Calculated properties

## thorium tritelluride [P2_1/m, monoclinic]
rVV10 results
average volume per atom: 37 Å³/atom

## (100)-oriented WGeSi surface [I4mm, tetragonal], 9.8 Å film
r²SCAN results
remark: doubtful: it includes the strain energy of another functional's geometry
γ_surf: 2.5 J/m^2

## CaSiGe [P3m1, trigonal]
r²SCAN results
average DOS within approximately ±0.4 eV of the Fermi level: 0.111 states/eV per atom

## Al2CS [R3m], (11-20) surface, 6.9 Å film
GGA-PBE results
mean NN distance: 2.003 Å
slab thickness between the outermost nuclei: 5.608 Å
smallest interatomic separation: 1.849 Å

## (010)-oriented ordered Hf0.5Zr0.5O2 surface [Pc, monoclinic], 5.2 Å film
HSE results
remark: doubtful: the cells may differ in a second way, such as a distortion that only some of them made, so their differences needn't come from the stated change
computed E_g: 5.5 eV

## copper(I) chromite [C2/m, monoclinic], Sn substitutional on Cr, 1 in 8
WC results
remark: doubtful: the moment doesn't fit the electron count, so bands are partly filled on this k-mesh
computed largest spacing between adjacent energy levels near the Fermi level: 1.201 eV
computed electronic gap between occupied and empty levels: 0.000 eV
expt.: undoped CuCrO2 (R-3m): band gap = 3.2 eV

## (11-20)-oriented TiBi2MgO6 surface [R-3, rhombohedral], 11.3 Å film
GGA-PBEsol results
computed E_g: 2.0 eV

## (0001)-oriented α-gallia surface [R-3c, rhombohedral], 9.1 Å film
HSE06@PBE results
valence band maximum below the vacuum level: 8.2 eV